Compound & Case & Theory & Remark & Thermodynamic transition level ε(+2/+1) relative to the valence band maximum of amorphous Y2O3 [eV] \\
\hline
an O vacancy near the interface of amorphous Y2O3 on amorphous SiO2 & 1.7 Å into the amorphous Y2O3 from interface 1, at a site bonded to 4 Y & r2SCAN & one site in one model; a metastable level in HSE06; the glass itself may hold the carrier; not converged with the cell's size; a lower structure may be missing; the same calculation in HSE06 missed its lab check & 3.56 \\